formula, symmetry, system, method, remark, result
ZrTaS2Se2, Pm, "sheet, 2 layers", r²SCAN+D3(BJ), -, mean nearest-neighbor separation 2.530 Å; vertical distance between the top and bottom atoms 9.198 Å; average interlayer distance d 6.074 Å
NbMoCr₂N₂, P4mm, "(110)-oriented surface, 6.4 Å thick film", DFT (PBE), doubtful, mean nearest-neighbor separation 1.996 Å; separation of the film's two opposite outermost atomic planes 4.667 Å; minimum interatomic distance 1.903 Å
AgSe, F4̄3m, "(110)-oriented surface, 6.3 Å thick film", DFT (PBE), -, mean nearest-neighbor separation 2.530 Å; separation of the film's two opposite outermost atomic planes 4.577 Å; minimum interatomic distance 2.510 Å
platinum diantimonide, P3̄m1, "(101̄0)-oriented surface, 13.8 Å thick film", DFT (PBE), -, mean nearest-neighbor separation 2.667 Å; separation of the film's two opposite outermost atomic planes 12.31 Å; minimum interatomic distance 2.643 Å